Simulation summary

formula	symmetry	system	method	remark	log10 of the equilibrium pairing constant (the pairs' concentration over the product of the lone atoms', all per host atom, in dilute solution at 100 °C)	log10 of the equilibrium pairing constant (the pairs' concentration over the product of the lone atoms', all per host atom, in dilute solution at 400 °C)
cubic Ir	Fm3̄m	pair of substitutional aluminum (replacing iridium) and interstitial carbon atoms, 108-site supercell	r²SCAN	not checked against measurements; the interaction reaches far, so further shells and periodic images may matter; only an order of magnitude, with no vibrational entropy	3.3	2.4
CuAl2	I4/mcm	Ti-H pair (Ti on Al's site and interstitial H), θ phase structure, 96-site supercell	PBEsol on rescaled r2SCAN geometries	not checked against measurements; the interaction reaches far, so further shells and periodic images may matter; only an order of magnitude, with no vibrational entropy	4.0	2.7